First-principles data

DFT (r2SCAN) predicts that Cu4Se3S (P-43m) has a transport spin polarisation Pt (negative for minority spin) of 0.0 %.

DFT (r2SCAN) gives P1 Rb1 Rh1 (P4/nmm) a transport spin polarisation Pt (negative for minority spin) of 0.0 %, a ħω_p (minimum over directions) of 0.92 eV, a largest principal value of the plasma frequency tensor of 3.68 eV, a ρλ product of 24.3 10⁻¹⁶ Ω m², a ρ0λ along the optimal transport axis of 16.8 10⁻¹⁶ Ω m² and a ρ × λ (worst-case axis) of 232.0 10⁻¹⁶ Ω m².

r2SCAN+rVV10 gives ordered BaGe0.5Si0.5 (Amm2) a transport spin polarisation Pt (negative for minority spin) of 0.0 %, an rms electron velocity at the Fermi level of 3.74 10⁵ m/s, a ħω_p (minimum over directions) of 1.03 eV, a ρλ product of 74.2 10⁻¹⁶ Ω m², a ρ0λ along the optimal transport axis of 42.5 10⁻¹⁶ Ω m² and a ρ × λ (worst-case axis) of 159.8 10⁻¹⁶ Ω m².

DFT (r2SCAN) gives Ba3Sr2Ge3 (I-42m) a transport spin polarisation Pt (negative for minority spin) of 0.0 %, a ħω_p (minimum over directions) of 0.55 eV, a largest principal value of the plasma frequency tensor of 2.12 eV, a ρλ product of 61.8 10⁻¹⁶ Ω m², a ρ0λ along the optimal transport axis of 43.1 10⁻¹⁶ Ω m² and a ρ × λ (worst-case axis) of 465.3 10⁻¹⁶ Ω m².

r2SCAN+rVV10 gives C3 I6 O1 Y7 (Pmma) a transport spin polarisation Pt (negative for minority spin) of 0.0 %, an rms electron velocity at the Fermi level of 2.97 10⁵ m/s, a ħω_p (minimum over directions) of 0.22 eV, a ρλ product of 81.3 10⁻¹⁶ Ω m², a ρ0λ along the optimal transport axis of 38.1 10⁻¹⁶ Ω m² and a largest principal plasma frequency of 2.12 eV.

r2SCAN+rVV10 gives Ir1 Zr2 (I4/mcm) a transport spin polarisation Pt (negative for minority spin) of 0.0 %.

DFT (r2SCAN) gives Mn1 Mo1 Rh2 (P4/mmm) a transport spin polarisation Pt (negative for minority spin) of 0.0 %, a ħω_p (minimum over directions) of 5.34 eV, a largest principal value of the plasma frequency tensor of 5.80 eV, a ρλ product of 7.9 10⁻¹⁶ Ω m², a ρ0λ along the optimal transport axis of 7.8 10⁻¹⁶ Ω m² and a ρ × λ (worst-case axis) of 8.2 10⁻¹⁶ Ω m².

DFT (PBEsol) gives La3NiN (Pnma) a transport spin polarisation Pt (negative for minority spin) of 0.0 %.

DFT (r2SCAN) predicts that Pa1 Pt4 Th2 (P-1) has a transport spin polarisation Pt (negative for minority spin) of 0.0 %, a ħω_p (minimum over directions) of 1.93 eV, a largest principal value of the plasma frequency tensor of 2.78 eV, a ρλ product of 25.3 10⁻¹⁶ Ω m², a ρ0λ along the optimal transport axis of 18.2 10⁻¹⁶ Ω m² and a ρ × λ (worst-case axis) of 33.2 10⁻¹⁶ Ω m².

DFT (PBEsol) predicts that Sc5Tl3 (P63/mcm) has a transport spin polarisation Pt (negative for minority spin) of 0.0 %.

DFT (r2SCAN) predicts that Mn2RuRh (Fm-3m) has a transport spin polarisation Pt (negative for minority spin) of 0.0 %, a ħω_p (minimum over directions) of 3.77 eV, a largest principal value of the plasma frequency tensor of 3.77 eV, a ρλ product of 12.9 10⁻¹⁶ Ω m², a ρ0λ along the optimal transport axis of 12.9 10⁻¹⁶ Ω m² and a ρ × λ (worst-case axis) of 12.9 10⁻¹⁶ Ω m².

DFT (r2SCAN) gives Ge2 Pt1 Y1 (Immm) a transport spin polarisation Pt (negative for minority spin) of 0.0 %, a ħω_p (minimum over directions) of 2.42 eV, a largest principal value of the plasma frequency tensor of 4.15 eV, a ρλ product of 25.7 10⁻¹⁶ Ω m², a ρ0λ along the optimal transport axis of 18.5 10⁻¹⁶ Ω m² and a ρ × λ (worst-case axis) of 44.5 10⁻¹⁶ Ω m².

DFT (r2SCAN) gives As2 K5 Pd2 (Cmcm) a transport spin polarisation Pt (negative for minority spin) of 0.0 % and an ωp,max/ωp,mid of 3.2.

r2SCAN+rVV10 predicts that Cl2 Mg3 Ru4 Y7 (P4mm) has a transport spin polarisation Pt (negative for minority spin) of 0.0 %, an rms electron velocity at the Fermi level of 3.25 10⁵ m/s, a ħω_p (minimum over directions) of 0.40 eV, a ρλ product of 26.9 10⁻¹⁶ Ω m², a ρ0λ along the optimal transport axis of 18.2 10⁻¹⁶ Ω m² and a ρ × λ (worst-case axis) of 610.3 10⁻¹⁶ Ω m².

r2SCAN+rVV10 gives molybdenum diphosphide (Cmc21) a transport spin polarisation Pt (negative for minority spin) of 0.0 %, an rms electron velocity at the Fermi level of 3.82 10⁵ m/s, a ħω_p (minimum over directions) of 1.82 eV, a ρλ product of 48.6 10⁻¹⁶ Ω m², a ρ0λ along the optimal transport axis of 35.0 10⁻¹⁶ Ω m² and a ρ × λ (worst-case axis) of 94.0 10⁻¹⁶ Ω m².

r2SCAN+rVV10 gives C1 I5 Sc4 (C2/m) a transport spin polarisation Pt (negative for minority spin) of 0.0 %, an rms electron velocity at the Fermi level of 2.17 10⁵ m/s, a ħω_p (minimum over directions) of 0.31 eV, a ρλ product of 52.3 10⁻¹⁶ Ω m², a ρ0λ along the optimal transport axis of 23.0 10⁻¹⁶ Ω m² and a ρ × λ (worst-case axis) of 585.8 10⁻¹⁶ Ω m².